DFT results

1. titanium niobium carbide (TiNb$_4$C$_4$) in No. 87: DFT-r2SCAN volumetric mass density 7.03 g/cm³, energy above the convex hull of competing phases 18 meV atom⁻¹, energy of cohesion 7.50 eV per atom, electronic DOS g(E$_F$) 0.42 per eV per atom
2. PdB$_{12}$S$_{11}$O$_{54}$ in No. 1: r²SCAN+rVV10 volumetric mass density 2.94 g/cm³, energy of cohesion 5.11 eV per atom
3. lithium nickel oxide (Li$_3$Ni$_5$O$_{10}$) in No. 1: r²SCAN+U+rVV10 volumetric mass density 4.84 g/cm³, energy above the convex hull of competing phases 42 meV atom⁻¹
4. TiCo4Ga3 in Im-3m: DFT-r2SCAN volumetric mass density 8.53 g/cm³, energy above the convex hull of competing phases 51 meV atom⁻¹, energy of cohesion 4.31 eV per atom, electronic DOS g(E$_F$) 0.43 per eV per atom
5. Ca-Bi compound CaBi$_2$ in No. 63: r²SCAN+rVV10 volumetric mass density 8.30 g/cm³, energy above the convex hull of competing phases -15 meV atom⁻¹, energy of cohesion 3.08 eV per atom, electronic DOS g(E$_F$) 0.29 per eV per atom
6. yttrium copper germanide (YCuGe) in No. 194: DFT-r2SCAN volumetric mass density 6.51 g/cm³, energy above the convex hull of competing phases -61 meV atom⁻¹, energy of cohesion 4.74 eV per atom, electronic DOS g(E$_F$) 0.31 per eV per atom
7. Rb2MoS4 in Pnma: DFT-r2SCAN volumetric mass density 3.04 g/cm³, energy above the convex hull of competing phases -73 meV atom⁻¹, energy of cohesion 3.85 eV per atom
8. ScPO$_4$ in No. 62: r²SCAN+U volumetric mass density 3.01 g/cm³, energy above the convex hull of competing phases 52 meV atom⁻¹ [observed: ScPO4 (pretulite, I41/amd): density = 3.71 g/cm³ (calculated from X-ray cell)]
9. strontium hafnium molybdenum oxide (Sr$_{24}$Hf$_5$MoO$_{36}$) in No. 147: r²SCAN0 volumetric mass density 6.00 g/cm³, energy above the convex hull of competing phases 63 meV atom⁻¹
10. BeCdGe$_2$Sb$_4$ in No. 82: DFT-r2SCAN volumetric mass density 5.51 g/cm³, energy above the convex hull of competing phases 49 meV atom⁻¹, energy of cohesion 2.83 eV per atom
11. Ag-Sn compound Ag$_8$Sn$_3$ in No. 11: DFT-r2SCAN volumetric mass density 9.64 g/cm³, energy above the convex hull of competing phases 32 meV atom⁻¹, energy of cohesion 2.94 eV per atom, electronic DOS g(E$_F$) 0.25 per eV per atom
12. Sc3Si5 in P-62m: r²SCAN+rVV10 volumetric mass density 3.44 g/cm³, energy above the convex hull of competing phases 15 meV atom⁻¹, energy of cohesion 5.24 eV per atom, electronic DOS g(E$_F$) 0.40 per eV per atom
13. Ca2RhZn6 in R-3m: DFT-r2SCAN volumetric mass density 6.01 g/cm³, energy above the convex hull of competing phases 30 meV atom⁻¹, energy of cohesion 2.39 eV per atom, electronic DOS g(E$_F$) 0.44 per eV per atom
14. magnesium ruthenium antimonide (MgRuSb) in No. 129: DFT-r2SCAN volumetric mass density 7.00 g/cm³, energy above the convex hull of competing phases -29 meV atom⁻¹, energy of cohesion 3.88 eV per atom, electronic DOS g(E$_F$) 0.61 per eV per atom
15. CoP2 in P21/c, no spin: DFT-r2SCAN volumetric mass density 5.17 g/cm³, energy of cohesion 4.35 eV per atom [observed: CoP2 (monoclinic, P21/c): density = 5.08 g/cm³ (300 K)]
16. niobium oxide (NbO) in No. 221: DFT-r2SCAN volumetric mass density 7.23 g/cm³, energy above the convex hull of competing phases -52 meV atom⁻¹, energy of cohesion 6.83 eV per atom, electronic DOS g(E$_F$) 0.35 per eV per atom [observed: density = 7.26 g/cm³ (fcc), cohesive energy = 7.3 eV per atom (heat of atomization of crystalline solid)]
17. V-Fe-Co compound VFe$_4$Co in No. 123: DFT-r2SCAN volumetric mass density 7.80 g/cm³, energy above the convex hull of competing phases 20 meV atom⁻¹, energy of cohesion 4.80 eV per atom, electronic DOS g(E$_F$) 0.50 per eV per atom
18. silver zinc gallium selenide (AgZnGaSe$_3$) in No. 122: DFT-r2SCAN volumetric mass density 5.51 g/cm³, energy above the convex hull of competing phases 16 meV atom⁻¹, energy of cohesion 3.09 eV per atom
19. barium tin oxide (Ba$_3$SnO$_5$) in No. 140: DFT-r2SCAN volumetric mass density 6.10 g/cm³, energy above the convex hull of competing phases 111 meV atom⁻¹, energy of cohesion 5.15 eV per atom
20. SrCaSb in I4/mmm: r²SCAN+rVV10 volumetric mass density 4.05 g/cm³, energy above the convex hull of competing phases -45 meV atom⁻¹, energy of cohesion 3.44 eV per atom
21. pseudobrookite-type Sc$_2$TiO$_5$: r²SCAN+rVV10 volumetric mass density 3.64 g/cm³, energy above the convex hull of competing phases 13 meV atom⁻¹, energy of cohesion 7.15 eV per atom
22. scandium tantalum nitride (Sc$_3$TaN$_4$) in No. 65: r²SCAN+rVV10 volumetric mass density 7.05 g/cm³, energy above the convex hull of competing phases 35 meV atom⁻¹, energy of cohesion 7.08 eV per atom, electronic DOS g(E$_F$) 0.21 per eV per atom
23. Th2Pd2Bi in P4/mbm: DFT-r2SCAN volumetric mass density 11.93 g/cm³, energy above the convex hull of competing phases -3 meV atom⁻¹, energy of cohesion 5.33 eV per atom, electronic DOS g(E$_F$) 0.58 per eV per atom
24. tetragonal AgInSe$_2$: r²SCAN+rVV10 volumetric mass density 5.73 g/cm³, energy above the convex hull of competing phases -18 meV atom⁻¹, energy of cohesion 3.30 eV per atom [observed: density = 5.81 g/cm³ (chalcopyrite, X-ray), cohesive energy = 3.122 eV per atom (mass spectrometry)]